## Sr₂Ca₂S₃O in Imm2
GGA-PBEsol results
remark: doubtful: the cell and its end members may not have kept one structure
mixing enthalpy with respect to I41/amd SrCaO₂ and I41/amd SrCaS₂: 108.5 meV per atom